Calculated properties

Compound & Space group & System & Theory & m$_e$* [m_0] \\
\hline
α-MoO3 & Pnma & sheet, 1 layer & rev-vdW-DF2 & 0.60 \\
BaSrZrTiO6 & Pm & - & AM05 & 0.58 \\
In6TeSSe4 & Cm & sheet, 2 layers & LDA & 0.15 \\
HfSiO$_4$ (hafnium silicate) & I4$_1$md & - & r2SCAN & 1.43 \\